DFT results

According to one-shot HSE06 on r2SCAN+rVV10 orbitals and geometries, a polar o-phase (Pca21) HfO2 (100) film with 6 layers of metal ions and vacuum on both sides (bulk P along [001], H2O surface density of 3 per 25 Å² on each of the two faces) (remark: the same calculation in r2SCAN+rVV10 missed its lab check; the bare film is only metastable) has an energy change from the bare film (per H2O taken up, negative if favorable) of -0.976 eV.
According to LDA on r2SCAN+rVV10 geometries, a polar o-phase (Pca21) ZrO2 (001) film with 6 layers of metal ions and vacuum on both sides (polar axis: c, cell: 1x2 (53 Å²), positive face: F⁻ added, negative face: F replaces O, 1 of each per cell) (remark: not checked against measurements; includes the effect of the field from its faces' net charge; rough, as the bare film leaves this phase) has an energy change from the bare film (per pair of charges put on the faces, taking up HF and giving off H2O, negative if favorable) of -1.388 eV.
At the r2SCAN+rVV10 level, a polar o-phase (Pca21) Hf0.5Zr0.5O2 (101) film with 6 layers of metal ions and vacuum on both sides (polarization along c, alternating Hf and Zr planes, 1×2 supercell, 1 O²⁻ moved from the negative to the positive surface per 74 Å² cell) (remark: not checked against measurements; the bare film is only metastable) shows an energy change from the bare film (per pair of charges put on the faces, negative if favorable) of -0.989 eV and a change in ionisation energy from the bare film (from the bulk band edge, mean of both faces) of -0.23 eV.